DFT (r2SCAN) predicts that an O atom (neighbours Ga at 1.82 Å (which has 4 O), Zn at 2.02 Å (5 O), In at 2.08 Å (5 O); 2.38 Å from the defect) at an O vacancy (charge +2; the missing O was bonded to 1 In and 2 Ga; nearest metals In at 2.3 Å, Ga at 2.5 Å, Zn at 2.9 Å, Ga at 3.1 Å and Ga at 3.5 Å) in InGaZnO<sub>4</sub> in a low-density amorphous state at 5.53 g/cm³ (remark: not checked against measurements; a learned potential made the glass; without the cell's charged background, about 0.2 eV higher per unit of positive charge; with the core hole its sign may differ) has an initial-state O 1s core-level binding energy shift relative to the O average in the defect-free film of 0.28 eV and an O 1s BE shift (initial state only, same atom, defective minus pristine) of 0.77 eV.
DFT (r2SCAN) predicts that an O atom (bonded to 1 In and 2 Ga; 3.16 Å from the defect) at an O vacancy (charge +2; the missing O was bonded to 1 In, 1 Ga and 2 Zn; nearest metals Zn at 1.9 Å, In at 2.4 Å, Zn at 2.8 Å, Ga at 2.8 Å and Ga at 3.6 Å) in amorphous 2:1:1 indium-gallium-zinc oxide (remark: not checked against measurements; a learned potential made the glass; includes a lasting rearrangement of the glass; without the cell's charged background, about 0.2 eV higher per unit of positive charge; with the core hole its sign may differ) has an initial-state O 1s core-level binding energy shift relative to the O average in the defect-free film of 0.69 eV and an O 1s BE shift (initial state only, same atom, defective minus pristine) of 0.25 eV.